DFT results

| compound | symmetry | system | method | remark | result |
|---|---|---|---|---|---|
| Na2HgSe2 | No. 139 | biaxial ε∥ = +0.8%, (001) plane | r²SCAN | - | elastic strain energy 0.599 meV/atom; avg. in-plane stress (+ = tension) 0.396 GPa |
| AlB2N3 | No. 44 | +2% (010) biaxial strain, out-of-plane dimension fixed | PBEsol | - | elastic strain energy 12.53 meV/atom; avg. in-plane stress (+ = tension) 13.46 GPa |
| Al5N2P3 | No. 160 | -2.4% [11-20] uniaxial strain, lateral dimensions fixed | PBEsol | - | elastic strain energy 5.226 meV/atom; stress along the uniaxial loading direction (positive for tension) -4.494 GPa |
| Mg6SSe2Te3 | No. 6 | biaxial ε∥ = +1.2%, (100) plane | PBEsol | - | elastic strain energy 1.516 meV/atom; avg. in-plane stress (+ = tension) 0.703 GPa |
| CsKSb2SSe3 | No. 1 | biaxial ε∥ = -1.5%, (001) plane | LDA | - | elastic strain energy 1.176 meV/atom; avg. in-plane stress (+ = tension) -0.392 GPa |
| monoclinic nickel diphosphide | No. 15 | biaxial ε∥ = +3%, (010) plane | PET-OMat-S (machine-learned potential) | - | elastic strain energy 19.10 meV/atom; avg. in-plane stress (+ = tension) 6.491 GPa |
| InGa3N4 | No. 38 | biaxial ε∥ = +2%, (001) plane | GFN1-xTB (tight binding) | - | elastic strain energy 4.442 meV/atom; avg. in-plane stress (+ = tension) 2.514 GPa |
| NaInSe2 | P-3m1 | -3% biaxial strain in the (0001) plane, other dimensions held | r2SCAN+rVV10 | - | elastic strain energy 18.80 meV/atom; avg. in-plane stress (+ = tension) -4.519 GPa |
| 3R-MoS2 | R3m | +3.6% shear strain between [1-100] and [0001] | GFN1-xTB (tight binding) | doubtful: it relaxed to a cell whose proportions differ from the given one's by over 8% | elastic strain energy 0.762 meV/atom; shear component of the stress tensor 0.405 GPa |
| Mg2Cd3Te5 | R3m | -1% biaxial strain in the (10-10) plane | PBEsol | - | elastic strain energy 1.203 meV/atom; avg. in-plane stress (+ = tension) -0.571 GPa |
| MgCd3S4 | P3m1 | -1.5% uniaxial strain along [0001] | PBEsol | - | elastic strain energy 1.043 meV/atom; stress along the uniaxial loading direction (positive for tension) -0.906 GPa |
| Fe2CuAl3 | No. 123 | uniaxial strain ∥ [110]: -1.5% | PET-OMat-S (machine-learned potential) | - | elastic strain energy 2.032 meV/atom; stress along the uniaxial loading direction (positive for tension) -3.478 GPa |
| Cu2Co2PtNi | P4/mmm | +1% biaxial strain in the (001) plane | SevenNet-l3i5 (machine-learned potential) | - | elastic strain energy 1.073 meV/atom; avg. in-plane stress (+ = tension) 1.403 GPa |
| half-Heusler ZrPdSn | - | biaxial ε∥ = +2%, (111) plane | r²SCAN | - | elastic strain energy 12.41 meV/atom; avg. in-plane stress (+ = tension) 4.517 GPa |
| InGaN2 | I-42d | -1% biaxial strain in the (001) plane | GFN1-xTB (tight binding) | - | elastic strain energy 1.100 meV/atom; avg. in-plane stress (+ = tension) -1.222 GPa |
| In2Al2N3P | No. 8 | uniaxial strain ∥ [001]: +1.5% | LDA | - | elastic strain energy 1.717 meV/atom; stress along the uniaxial loading direction (positive for tension) 2.508 GPa |